Computed values

| compound | symmetry | system | method | remark | result |
|---|---|---|---|---|---|
| lutetium silver vanadium oxide LuAgV4O12 | P-1, no. 2 | under biaxial strain of +1% in the (001) plane | DFT-PBEsol | - | longest distance from O to its first shell of neighbours 2.036 Å; strain normal to the (001) plane -0.735 % |
| Pb2SbVO6 | Amm2, no. 38 | uniaxial strain ε = +1% along [010] | DFT-PBEsol | - | longest distance from O to its first shell of neighbours 2.092 Å; mean transverse strain -0.249 % |
| TiWO5 | Amm2 | - | DFT-PBE | - | longest distance from O to its first shell of neighbours 2.024 Å |
| lutetium aluminum oxide LuAlO3 | R3m, no. 160 | under biaxial strain of -3% in the (0001) plane | DFT-PBE | doubtful | longest distance from O to its first shell of neighbours 1.914 Å |
| lead tin oxide PbSnO2 | Cmc2_1, no. 36 | - | rVV10 | - | longest distance from O to its first shell of neighbours 2.536 Å |
| AlSi2O6 | C222, no. 21 | - | DFT-PBEsol | - | longest distance from O to its first shell of neighbours 1.737 Å |
| Sn3ZnO4 | Pmm2 | - | PBE+D3(BJ) | - | longest distance from O to its first shell of neighbours 2.246 Å |
| gadolinium tantalum oxide GdTaO4 | P2/c, no. 13 | under biaxial strain of +4.5% in the (100) plane | DFT-PBEsol | - | longest distance from O to its first shell of neighbours 2.016 Å; strain normal to the (100) plane -3.280 % |
| β-TaNO | P21/c | +1% uniaxial strain along [100] | DFT-PBE | - | longest distance from O to its first shell of neighbours 2.166 Å; mean transverse strain -0.257 % |
| Ba3SrO2I4 | Cm | -2.4% uniaxial strain along [010] | DFT-PBE | - | longest distance from O to its first shell of neighbours 2.546 Å; mean transverse strain 0.993 % |
| lutetium gallium aluminum oxide LuGa2AlO6 | Cm, no. 8 | under biaxial strain of +3% in the (001) plane | DFT-PBE | - | longest distance from O to its first shell of neighbours 2.283 Å; strain normal to the (001) plane -1.499 % |
| scandium niobium oxide ScNbO4 | Cmmm, no. 65 | uniaxial strain ε = -1.5% along [010] | DFT-PBE | - | longest distance from O to its first shell of neighbours 2.131 Å; mean transverse strain 0.194 % |
| SnGeSi2O8 | Immm, no. 71 | - | DFT-PBEsol | - | longest distance from O to its first shell of neighbours 2.007 Å |
| Ta2O5 | Pmm2 | -1.6% uniaxial strain along [010] | DFT-PBE | - | longest distance from O to its first shell of neighbours 2.156 Å; mean transverse strain 0.318 % |
| MgZnO2 | Pm | +0.5% biaxial strain in the (001) plane | DFT-PBE | - | longest distance from O to its first shell of neighbours 2.186 Å; strain normal to the (001) plane -0.287 % |
| Sr2OCl2 | Cmmm | - | DFT (r2SCAN) | - | longest distance from O to its first shell of neighbours 2.412 Å |